Calculated properties

crystal & space group & case & experiment & theory & remark & result \\
\hline
TaWMo2Si8 & Cmm2 & at 6 GPa & - & PBE+rVV10L & - & electronic density of states near the Fermi level (within about 0.4 eV) 0.234 states/eV per atom \\
Hf2 Nb1 O8 Ti1 & Pmm2, No. 25 & - & - & DFT (LDA) & doubtful & electronic density of states near the Fermi level (within about 0.4 eV) 0.327 states/eV per atom; spin polarization ratio near the Fermi energy 30.42 % \\
Cs1 S6 W2 & Fd$\bar{3}$m, No. 227 & - & - & DFT (PBEsol) & - & electronic density of states near the Fermi level (within about 0.4 eV) 0.478 states/eV per atom \\
Cs1 Sb2 Se6 & Fd$\bar{3}$m, No. 227 & - & - & DFT (r2SCAN) & - & electronic density of states near the Fermi level (within about 0.4 eV) 0.489 states/eV per atom \\
Ba3 Nb1 O7 Rh1 & I4mm, No. 107 & under biaxial strain of +2.4% in the (100) plane, other dimensions fixed & - & WC & doubtful & electronic density of states near the Fermi level (within about 0.4 eV) 0.235 states/eV per atom \\
As3 In6 P1 Sb2 & P3m1, No. 156 & (0001) biaxial strain, ε = -2.4% & - & DFT (PBE) & - & electronic density of states near the Fermi level (within about 0.4 eV) 0.451 states/eV per atom; mean in-plane stress σ$_∥$ (positive = tensile) -1.951 GPa \\
Pt1 S1 Se1 & P3m1, No. 156 & P3m1 ordering, 20% unlike pairs & - & DFT (r2SCAN) & - & electronic density of states near the Fermi level (within about 0.4 eV) 0.156 states/eV per atom \\
Mo3 Te8 W1 & Pm, No. 6 & (001) biaxial strain, ε = -2% & - & PBE+D3(BJ) & - & electronic density of states near the Fermi level (within about 0.4 eV) 0.337 states/eV per atom; total energy per atom referenced to zero strain 9.470 meV/atom; mean in-plane stress σ$_∥$ (positive = tensile) -2.860 GPa \\
Mo1 Se2 Te6 W3 & Pm, No. 6 & (001) biaxial strain, ε = -3% & - & rev-vdW-DF2 & - & electronic density of states near the Fermi level (within about 0.4 eV) 0.293 states/eV per atom; total energy per atom referenced to zero strain 25.73 meV/atom; mean in-plane stress σ$_∥$ (positive = tensile) -5.841 GPa \\
Cu1 Fe1 La4 O8 & Cmmm, No. 65 & - & - & DFT (PBE) & - & electronic density of states near the Fermi level (within about 0.4 eV) 0.062 states/eV per atom; spin polarization ratio near the Fermi energy 58.15 %; highest spin moment of any atom 2.843 Bohr magnetons \\
Al4 C5 Hf1 Zr1 & R3m, No. 160 & (11$\bar{2}$0) biaxial strain, ε = -3% & - & DFT (LDA) & - & electronic density of states near the Fermi level (within about 0.4 eV) 0.159 states/eV per atom \\
Co1 Ge1 Pt5 Si5 & Pm, No. 6 & - & - & DFT (r2SCAN) & - & electronic density of states near the Fermi level (within about 0.4 eV) 0.146 states/eV per atom \\
W3NbSi8 & P2/m & - & - & DFT (LDA) & - & electronic density of states near the Fermi level (within about 0.4 eV) 0.228 states/eV per atom \\
Co8 Ni1 Ta1 W2 & Pmm2, No. 25 & - & - & DFT (r2SCAN) & - & electronic density of states near the Fermi level (within about 0.4 eV) 0.482 states/eV per atom; spin polarization ratio near the Fermi energy -19.86 %; highest spin moment of any atom 0.669 Bohr magnetons \\
Hf1 Mo1 Se4 & P$\bar{3}$m1, No. 164 & (0001) biaxial strain, ε = +1.5% & - & optB88-vdW & - & electronic density of states near the Fermi level (within about 0.4 eV) 0.191 states/eV per atom \\
TaSn4S10 & P-3m1 & - & - & DFT (LDA) & - & electronic density of states near the Fermi level (within about 0.4 eV) 0.172 states/eV per atom \\
N6 Nb1 Ta4 V1 & P$\bar{6}$, No. 174 & P = 7.5 GPa & - & DFT (LDA) & - & electronic density of states near the Fermi level (within about 0.4 eV) 0.198 states/eV per atom \\
MoPt2Si3 & Pmc21 & +3% uniaxial strain along [100], other dimensions held & - & LAK & - & electronic density of states near the Fermi level (within about 0.4 eV) 0.194 states/eV per atom \\
W4As3Te2I3 & Pm & - & - & r2SCAN+rVV10 & - & electronic density of states near the Fermi level (within about 0.4 eV) 0.436 states/eV per atom \\
CoAuSe4 & P21/c & +1% biaxial strain in the (001) plane & - & DFT (LDA) & - & electronic density of states near the Fermi level (within about 0.4 eV) 0.553 states/eV per atom \\
Mo1 Te4 W1 & P2$_1$/m, No. 11 & - & - & PBE+D3(BJ) & - & electronic density of states near the Fermi level (within about 0.4 eV) 0.333 states/eV per atom \\
Hf1 N6 Ti5 & P2/m, No. 10 & (001) biaxial strain, ε = -3.6% & - & DFT (PBEsol) & - & electronic density of states near the Fermi level (within about 0.4 eV) 0.368 states/eV per atom; total energy per atom referenced to zero strain 45.85 meV/atom; mean in-plane stress σ$_∥$ (positive = tensile) -21.80 GPa \\
L12 Pt3Mn & Pm-3m & spins alternating (111) planes & Pt3Mn (Cu3Au type, Pm-3m): ordered moment = 3.64 μB (for Mn) & DFT (PBE) & - & electronic density of states near the Fermi level (within about 0.4 eV) 1.010 states/eV per atom; highest spin moment of any atom 3.789 Bohr magnetons; total energy relative to the ferromagnetically initialized calculation 188.3 meV per Mn atom \\
Al2 P4 Sc1 Y1 & R$\bar{3}$m, No. 166 & - & - & DFT (PBEsol) & - & electronic density of states near the Fermi level (within about 0.4 eV) 0.238 states/eV per atom \\
Hf1 O6 Ru1 Sr2 & P4/mbm, No. 127 & (001) biaxial strain, ε = +2% & - & DFT (PBE) & - & electronic density of states near the Fermi level (within about 0.4 eV) 0.433 states/eV per atom \\
Mn2 O4 Si1 & Fd$\bar{3}$m, No. 227 & - & - & AM05 & not the ground state; doubtful & electronic density of states near the Fermi level (within about 0.4 eV) 0.245 states/eV per atom; spin polarization ratio near the Fermi energy 46.15 % \\
Al3 N2 P1 & P3m1, No. 156 & keeping the Ga$_3$N$_2$P lattice & - & r2SCAN+D3(BJ) & - & electronic density of states near the Fermi level (within about 0.4 eV) 0.044 states/eV per atom \\
Ga1 Sn11 & Cm, No. 8 & - & - & DFT (PBEsol) & - & electronic density of states near the Fermi level (within about 0.4 eV) 0.464 states/eV per atom \\
Cu3Zn3OS5 & P3m1 & at 1 GPa & - & PBE+D3(BJ) & - & electronic density of states near the Fermi level (within about 0.4 eV) 0.229 states/eV per atom \\
Pd2 Pt1 & Fmmm, No. 69 & - & - & DFT (PBEsol) & doubtful & electronic density of states near the Fermi level (within about 0.4 eV) 1.559 states/eV per atom \\
Ge6 Pb1 Si5 & P3m1, No. 156 & - & - & AM05 & - & electronic density of states near the Fermi level (within about 0.4 eV) 0.122 states/eV per atom \\
Mo1 S8 Sn2 Ta1 & Pmm2, No. 25 & under biaxial strain of +1% in the (010) plane, other dimensions fixed & - & rev-vdW-DF2 & doubtful: it relaxed to a cell whose proportions differ from the given one's by over 8% & electronic density of states near the Fermi level (within about 0.4 eV) 0.460 states/eV per atom; total energy per atom referenced to zero strain 1.196 meV/atom; mean in-plane stress σ$_∥$ (positive = tensile) 0.990 GPa \\